Compound  Symmetry  Case  Theory  Remark  Result
ZrS2O6  P-3m1, no. 164  -  HSE06+D3(BJ)  -  calculated E_g 5.13 eV
Ti5VAlC3  R3m, no. 160  uniaxial strain ε = -1% along [0001]  DFT-PBEsol  -  total magnetic moment per atom 0.00 μB per atom
Nb4W2Si3Ge  Immm, no. 71  -  hybrid DFT (HSE06)  -  calculated E_g 0.00 eV
Pt2NiCoAl6  P3m1, no. 156  -  MACE-MPA-0 (machine-learned potential)  -  min. optical phonon freq. at Γ (imag. as negative) 84.50 cm⁻¹
Cs3KAg2As2  Pm, no. 6  -  DFT (r2SCAN)  -  volume 35.4 Å³ per atom
Y5NiSe4  I4/m, no. 87  -  DFT (r2SCAN)  -  volume 23.9 Å³ per atom
CO2  Pbcn, no. 60  -  HISS  doubtful  orientationally averaged effective hole mass (harmonic average) 3.283 m0
Zn2Co2CuO5  Amm2, no. 38  -  PET-OMat-S (machine-learned potential)  -  volume 10.8 Å³ per atom
Cu3GaTe4  I-42m  -  DFT (r2SCAN)  -  density 6.143 g/cm^3; nearest-neighbor distance averaged over all atoms 2.555 angstrom; unit-cell parameter a 5.910 angstrom; c 11.93 angstrom; mean distance d_avg of the 4 nearest atoms from the Cu site 2.545 angstrom
La2TaNbN4O2  Pm, no. 6  using the Y2TaNbN4O2 cell parameters  B3LYP  -  calculated lowest direct band-gap energy E_dir 3.640 eV
Fe3Ni  Cmmm, no. 65  -  DFT (LDA)  -  total magnetic moment per atom 1.68 μB per atom
Y6ScInN8  P2/m, no. 10  -1.5% (100) biaxial strain  hybrid DFT (HSE06)  -  calculated lowest direct band-gap energy E_dir 1.434 eV